Simulation summary

Task: estimate the DFT (PBE) result for a B_C[0] center (site 1 of 3) in B1 C5 Li1 (Amm2) (28-atom cell, from the pure elements).
Answer: formation energy E_f 1.06 eV